DFT results

With r2SCAN+rVV10, we obtain for the reaction RuO3(OH)* + H2 → RuHO2(OH)2* on amorphous HfO2 with 6.7 OH per nm², carrying the product of O-H* + RuO4 → O-RuO3(OH)* (1.19 nm² supercell) (remark: its electronic state is in doubt; one patch of a glass that a learned potential made; other bonds change too) a H–O separation at the saddle point for the bond that forms of 1.28 Å, a Ru–H separation at the saddle point for the bond that forms of 2.03 Å, a transition-state distance of the cleaved H-H bond of 0.97 Å and a lower limit of the transition-state imaginary frequency of 1565 cm⁻¹.

Calculations on the reaction O-H* + Mo(cht)(CO)3 → O-Mo(CO)3(cht·H)* (Mo(cht)(CO)3 = tricarbonyl(cycloheptatriene)molybdenum) at a full inhibitor layer of acetic acid (bound by AcOH + OH* → C2H3O2* + H2O; 3.4 per nm²), less one molecule per cell, on a-SiO<sub>2</sub> (4.1 OH/nm²) (1.45 nm² supercell, gas pressure 10 Pa) with transition-state theory on ωB97M-V//r2SCAN+rVV10 (remark: not checked against measurements; one patch of a glass that a learned potential made; the product can fall back, so it assumes a further step that takes 1 s; the slab has a lower form; with estimated vibrations) yield a log10(net TOF / s⁻¹) at 150 °C, without competing reactions of -10.0, a log10(net TOF / s⁻¹) at 250 °C, without competing reactions of -10.2 and a log10(net TOF / s⁻¹) at 350 °C, without competing reactions of -10.8.

Calculations on an O atom (bonded to 2 Ga and 2 Zn at 1.88 to 2.23 Å) in amorphous InGaZnO4 of low density (5.53 g/cm³) (defect-free, quenched sample 2) with HSE06 on r2SCAN geometries (remark: such values missed their lab check; a learned potential made the glass) yield a ¹⁷O quadrupole coupling C_Q (eQV_zz/h) of 4.07 MHz.

Calculations on Ga<sub>i</sub> in diamond cubic elemental silicon (charge +1, atom: Ga with 10 Si at 2.49 to 2.78 Å, part of the defect) with PBEsol ΔSCF on r2SCAN geometries (remark: such values missed their lab check, which had only other elements; one k-point can split like atoms by about 0.3 eV) yield a ΔE<sub>B</sub>(Ga 2p) relative to Ga_Si (q = -1) of 1.58 eV.